Computed values

Q: What does PBEsol give for Rb2NaRhCl6 in P-3m1 (remark: without LO-TO splitting)?
A: The ω_max(Γ) is 321 1/cm.

Q: What does rVV10 give for Ag2 Cd1 P2 S6 in #15 (remark: without LO-TO splitting)?
A: The ω_max(Γ) is 512 1/cm.

Q: What does PBEsol give for Ca6 Mg2 O1 in #225 (remark: without LO-TO splitting)?
A: The ω_max(Γ) is 251 1/cm.

Q: What does PBEsol give for Al1 La1 Mg1 Ni1 in #36 (remark: without LO-TO splitting)?
A: The ω_max(Γ) is 285 1/cm.

Task: estimate the PBEsol result for C2 Hf1 In2 V3 in #156 (remark: without LO-TO splitting).
Answer: ω_max(Γ) 680 1/cm

Task: estimate the PBEsol result for Al1 Mo2 Ti3 in #123 (remark: without LO-TO splitting).
Answer: ω_max(Γ) 317 1/cm

Q: What does PET-MAD-S 1.6 (machine-learned potential) give for Bi1 In3 Te4 in #139 (remark: without LO-TO splitting)?
A: The ω_max(Γ) is 99 1/cm.

Task: estimate the PBEsol result for Al2 Ge1 S1 in #122 (remark: without LO-TO splitting).
Answer: ω_max(Γ) 390 1/cm

Q: What does PET-OMAD-S (machine-learned potential) give for V4ZnGeC2 in P-6m2 (remark: without LO-TO splitting)?
A: The ω_max(Γ) is 718 1/cm.

Task: estimate the PBEsol result for Cu1 Te2 Ti6 in #189 (remark: without LO-TO splitting).
Answer: ω_max(Γ) 298 1/cm

Task: estimate the PBEsol result for Ag1 Bi1 In1 in #216 (remark: without LO-TO splitting).
Answer: ω_max(Γ) 110 1/cm

Q: What does PBEsol give for BaGeP2 in I-42d (remark: without LO-TO splitting)?
A: The ω_max(Γ) is 370 1/cm.